Calculated properties

Formula	Method	ΔWF on adsorption, 1.44 nm² per adsorbate [eV]	Highest harmonic wavenumber of the adsorbate [cm-1]
Ti(CH3CH(CH2)O)* on Si/Ti-terminated Ti5Si3(0001)	rev-vdW-DF2	-0.62	3011